Computed values

Task: estimate the r²SCAN result for an O atom (bonded to 2 In and 2 Ga; 3.41 Å from the defect) at an O vacancy (charge +2; the missing O was bonded to 2 In and 1 Zn; nearest metals Zn at 2.1 Å, In at 2.2 Å, In at 2.4 Å, Ga at 3.1 Å and Ga at 3.4 Å) in amorphous form of InGaZnO4 (remark: not checked against measurements; a learned potential made the glass; without the cell's charged background, about 0.2 eV higher per unit of positive charge; with the core hole its sign may differ).
Answer: ΔEB(O 1s, initial state) with respect to the pristine-film O average 0.01 eV and initial-state contribution to the O 1s binding energy shift, referenced to the same atom with no defect present 0.18 eV